Computed values

1. RuNb₄S₈ (No. 194): DFT (r2SCAN) formation energy -1.2 eV/atom
2. SrCd₂As₂ (No. 164): r2SCAN+rVV10 gap slope with pressure 59.5 meV/GPa, theoretical gap slope with log volume -3.28 eV, theoretical least direct gap slope with log volume -3.28 eV, hydrostatic bulk modulus 55.1 GPa
3. Ba4Pt2Ag5 (P2/m): DFT (r2SCAN) formation energy -0.4 eV/atom
4. BaMgZnS3 (Cmcm): r2SCAN+SOC valence split off energy 0.11 eV, valence spin splitting 0.00 meV, valence spin splitting coefficient α 0.00 eV Å, conduction spin splitting 0.00 meV, conduction spin splitting coefficient α 0.00 eV Å
5. Y₆Ni₂Rh (No. 71): DFT (r2SCAN) permittivity at 633 nm (ε1) -1.2, permittivity at 633 nm (ε2) 21
6. Ba5Ga5Bi (P-6m2): DFT (r2SCAN) theoretical band gap with spin-orbit coupling 0.00 eV
7. HoSCl (No. 59): r2SCAN+rVV10 electron mass (along a) 0.47 m_e, electron mass (along c) 0.79 m_e, electron mass (along b) 1.6 m_e
8. SrBiCr₂O₆ (No. 1): r2SCAN+U bulk over shear modulus 1.65, longitudinal sound speed 6.03 km/s, transverse sound speed 3.49 km/s, mean sound speed 3.88 km/s, Debye temperature 510 K, minimum lattice thermal conductivity 1.4 W/(m K)